Simulation summary

Crystal & Space group & Theory & Ionisation energy of a free-standing layer [eV] & Vacuum level difference across the freestanding monolayer [eV] & Computed band gap increase from bulk to freestanding monolayer [eV] & net sheet magnetisation of a free-standing layer [μB per nm²] & Energy per unit area required to peel a layer from the bulk [meV Å⁻²] \\
\hline
GeSiTe3 & P-31m & r2SCAN+D4 & 5.14 & 0.00 & 0.00 & 0 & 17.8 \\
PtCr$_2$Se$_6$ & P$\bar{3}$1m & r2SCAN+rVV10 & 5.94 & 0.00 & 0.00 & 15.8 & 24.8 \\